First-principles data

Compound, Symmetry, Case, Theory, Remark, Result
NiCoRu, "C2/m, no. 12", "(100) surface plane, 20.9-Å-thick slab", SOGGA, -, N(E) within ~0.2 eV of E_F 1.503 states/eV per atom; electron spin polarization in an energy window around E_F -7.67 %; highest spin moment of any atom 1.543 Bohr magnetons
CuNi3Y2, "P63/mmc, no. 194", "neutral Cu on the Y site (Cu(Y)), 36-atom supercell, referenced to the pure elements", r2SCAN+rVV10, doubtful: it includes the strain energy of another functional's geometry, E_f 0.57 eV
NiTi2, "I4/mcm, no. 140", "(101) surface plane, 13.2-Å-thick slab", BEEF-vdW, -, WF 3.93 eV
4H-Ag, P63/mmc, "(10-11) surface, 11.4 Å film", r2SCAN meta-GGA, -, N(E) within ~0.2 eV of E_F 0.289 states/eV per atom
ZnN6, C2, -, DFT (PBEsol), -, volume 14.0 Å³/atom
CdIr7, "Immm, no. 71", -, HSE06 hybrid DFT, -, calculated E_gap 0.00 eV
PdBaGe2, "R-3m, no. 166", -, OFR2, -, N(E) within ~0.2 eV of E_F 0.353 states/eV per atom; mean carrier speed at the Fermi energy 5.573 10⁵ m/s
ordered GaAs0.25Sb0.75, "P-4m2, no. 115", "neutral missing As atom (v(As)), 32-atom supercell, referenced to the pure elements", r2SCAN+D3(BJ), -, E_f 3.38 eV